Calculated properties

- InScTl₂O₆ (R3, No. 146): r2SCAN shifted to the HSE06 gap n(0) 2.26, ε∞ 5.11, n at 589 nm 2.43, birefringence Δn at long wavelengths 0.121, birefringence at 589 nm 0.138, direct absorption edge (α = 1 μm⁻¹) 2.46 eV
- MnCrCaC₂ (I4̄m2, No. 119): r²SCAN bulk modulus B 106 GPa
- Cr₂S₃ (P3̄, No. 147): r²SCAN n(Cr 3d) per atom summed over filled states 4.7, Cr 3d-band center vs. VBM (occupied states) -2.24 eV, n(S 3p) per atom summed over filled states 4.7, S 3p-band center vs. VBM (occupied states) -3.05 eV
- CuBiSCl₂ (Cmcm, No. 63): r²SCAN mean net atomic charge of Bi from Bader analysis 1.52 e, mean net atomic charge of Cu from Bader analysis 0.62 e, mean net atomic charge of S from Bader analysis -0.82 e, mean net atomic charge of Cl from Bader analysis -0.66 e